r²SCAN on r²SCAN+rVV10 geometries predicts that the reaction Si-H + HCl → Si-Cl + H2 of one molecule with one Si-H bond in silicon-rich hydrogenated amorphous silicon nitride (SiN:H) with 13% H (modelled as Si52N56H16) (mean over 3 typical bonds) (remark: barely checked against measurements; the glass is a bond-switching model; probably about 0.2 eV too low, to judge by coupled cluster on molecules; many such bonds gave no path; at some sites a higher saddle may lie on the way) has a transition-state energy relative to the gas-phase molecule and pristine glass of 1.71 eV and a reaction barrier measured from the molecule's most stable state beside the bond of 1.41 eV.

DD-PBE0 on HSE06 geometries gives C on O's site next to Y on Al's site in alpha-Al2O3 (space group R-3c) (charge -1, spin 1/2, about C1 symmetry, nucleus: C with 3 Al at 1.89 to 1.96 Å and 1 Y at 2.20 Å, part of the defect and with the most spin) a ¹³C Fermi contact term a of 44.7 MHz, an anisotropic ¹³C HFC A_aniso (A∥ = A_iso + 2A_aniso) of 66.1 MHz and a spin density integrated over the atom's Voronoi cell of 0.763 electrons.